First-principles data

the technetium–lanthanum neutral-atom pair in isolation (lowest-energy spin-unrestricted solution found) was studied in scalar-relativistic CCSD(T) (remark: unlike r2SCAN's), where its net unpaired electron count at an internuclear distance of 0.7 Å equals 2.
Within scalar-relativistic ωB97M-V, the rhodium–iodine neutral-atom pair in isolation (lowest-energy spin-unrestricted solution found) (remark: unlike r2SCAN's) is found to have a net unpaired electron count at an internuclear distance of 0.5 Å of 2.
the lithium–rhenium neutral-atom pair in isolation (lowest-energy spin-unrestricted solution found) was studied in scalar-relativistic LDA (remark: unlike r2SCAN's), where its net unpaired electron count at an internuclear distance of 0.3 Å equals 2, its net unpaired electron count at an internuclear distance of 0.35 Å equals 2, its net unpaired electron count at an internuclear distance of 0.4 Å equals 2, its net unpaired electron count at an internuclear distance of 0.45 Å equals 2, its net unpaired electron count at an internuclear distance of 0.7 Å equals 2 and its net unpaired electron count at an internuclear distance of 0.8 Å equals 2.
Within scalar-relativistic CCSD(T), the vanadium–krypton neutral-atom pair in isolation (lowest-energy spin-unrestricted solution found) (remark: unlike r2SCAN's) is found to have a net unpaired electron count at an internuclear distance of 2.6 Å of 3, a net unpaired electron count at an internuclear distance of 2.8 Å of 3 and a net unpaired electron count at an internuclear distance of 3 Å of 3.
Within scalar-relativistic r²SCAN, the sulfur–zinc neutral-atom pair in isolation (lowest-energy spin-unrestricted solution found) is found to have a net unpaired electron count at an internuclear distance of 1.1 Å of 0.00, a net unpaired electron count at an internuclear distance of 1.2 Å of 0.00, a net unpaired electron count at an internuclear distance of 1.3 Å of 0.00, a net unpaired electron count at an internuclear distance of 1.4 Å of 0.00, a net unpaired electron count at an internuclear distance of 1.5 Å of 0.00 and a net unpaired electron count at an internuclear distance of 1.6 Å of 0.00.
Within scalar-relativistic Hartree-Fock, the germanium–rubidium neutral-atom pair in isolation (lowest-energy spin-unrestricted solution found) (remark: unlike r2SCAN's) is found to have a net unpaired electron count at an internuclear distance of 0.8 Å of 3.
the nickel–platinum neutral-atom pair in isolation (lowest-energy spin-unrestricted solution found) was studied in scalar-relativistic ωB97M-V (remark: unlike r2SCAN's), where its net unpaired electron count at an internuclear distance of 1.1 Å equals 0.00, its net unpaired electron count at an internuclear distance of 1.2 Å equals 0.00 and its net unpaired electron count at an internuclear distance of 1.3 Å equals 0.00.
Within scalar-relativistic r²SCAN, an isolated pair of neutral Co and Tl atoms (lowest electronic state found, spin-unrestricted) is found to have a net unpaired electron count at an internuclear distance of 0.35 Å of 2, a net unpaired electron count at an internuclear distance of 0.4 Å of 2, a net unpaired electron count at an internuclear distance of 0.45 Å of 0.00, a net unpaired electron count at an internuclear distance of 0.5 Å of 0.00, a net unpaired electron count at an internuclear distance of 0.6 Å of 0.00 and a net unpaired electron count at an internuclear distance of 0.7 Å of 0.00.
the beryllium–copper neutral-atom pair in isolation (lowest-energy spin-unrestricted solution found) was studied in scalar-relativistic ωB97M-V (remark: unlike r2SCAN's), where its net unpaired electron count at an internuclear distance of 0.6 Å equals 1.
Within scalar-relativistic PBE0, an isolated pair of neutral H and Ti atoms (lowest electronic state found, spin-unrestricted) (remark: unlike r2SCAN's) is found to have a net unpaired electron count at an internuclear distance of 0.6 Å of 1, a net unpaired electron count at an internuclear distance of 0.9 Å of 1 and a net unpaired electron count at an internuclear distance of 1 Å of 1.
the neon–lutetium neutral-atom pair in isolation (lowest-energy spin-unrestricted solution found) was studied in scalar-relativistic r²SCAN, where its net unpaired electron count at an internuclear distance of 2.4 Å equals 1, its net unpaired electron count at an internuclear distance of 2.6 Å equals 1, its net unpaired electron count at an internuclear distance of 2.8 Å equals 1, its net unpaired electron count at an internuclear distance of 3 Å equals 1 and its net unpaired electron count at an internuclear distance of 3.25 Å equals 1.
an isolated pair of neutral H and Te atoms (lowest electronic state found, spin-unrestricted) was studied in scalar-relativistic r²SCAN, where its net unpaired electron count at an internuclear distance of 0.05 Å equals 1, its net unpaired electron count at an internuclear distance of 0.07 Å equals 1, its net unpaired electron count at an internuclear distance of 0.1 Å equals 1, its net unpaired electron count at an internuclear distance of 0.125 Å equals 1, its net unpaired electron count at an internuclear distance of 0.15 Å equals 1 and its net unpaired electron count at an internuclear distance of 0.2 Å equals 1.